Computed values

According to HSE06, orthorhombic BaFeO₄ in Pnma has a total magnetic moment per atom of 0.0 μB per atom.

At the r2SCAN level, a cubic NiRhTa₆(312) slab in Pm3̄ (no spin) shows a surface energy γ of 2.9 J m-2.

According to r2SCAN, a cubic As₇ISr₂(100) slab in P2₁3 has a surface energy γ of 0.3 J m-2.

According to r²SCAN+rVV10, PbMgTeO6 in P42nm has a theoretical density of 7.07 g/cm3 and an atomisation energy per atom of 4.31 eV per atom.

At the r2SCAN level, a rhombohedral Cu₃Mg(112̄6) slab in R3̄m shows a surface energy γ of 1.4 J m-2.

According to r2SCAN, cubic O₇Pd₂Tl₂ in Fd3̄m has a ΔH_f of -0.7 eV per atom.

At the r2SCAN level, Nb8Fe13Si3 in P-3m1 shows a site magnetic moment (max.) of 2.55 μ_B, a magnetic polarization J of 0.00 T, an abs(P(E_F)) of 0.00 % and a FM stabilisation energy against the most favourable competing order of -19 meV per magnetic atom.

At the r²SCAN+rVV10 level, orthorhombic BeO₄Sr₃ in Pbcm shows a V/N of 14 Å³ per atom.